compound; space group; theory; result
Cs2Cu2TiTe4; C222; r2SCAN+rVV10; "mass density 5.50 g/cm³; ΔE vs. competing phases -59 meV/atom; atomization energy per atom 3.62 eV/atom"
AsAu3S4; I-42m, no. 121; r2SCAN; "mass density 7.44 g/cm³; ΔE vs. competing phases 250 meV/atom; atomization energy per atom 3.01 eV/atom; density of states at the Fermi level 0.03 per eV per atom"
In6S7; P2_1/m, no. 11; r2SCAN+rVV10; "mass density 5.09 g/cm³; ΔE vs. competing phases 13 meV/atom; atomization energy per atom 3.60 eV/atom"
Co4FeNi8; C2/m, no. 12; r2SCAN; "mass density 9.11 g/cm³; ΔE vs. competing phases 35 meV/atom; atomization energy per atom 4.70 eV/atom; density of states at the Fermi level 0.82 per eV per atom"